Calculated properties

slab model of the monoclinic ZrO₂ (-111) surface (P21/c, free-standing, 6 cation layers), bare slab, 2 Al_Zr + 1 V_O per 44 Å² cell, Al in the topmost cation layer | PBEsol on r2SCAN+rVV10 geometries (remark: not checked against measurements) | solution energy (taking up corundum and giving off monoclinic ZrO2) 0.878 eV per Al | change on doping in the vacuum-level step (face near the dopants minus far face) 0.10 eV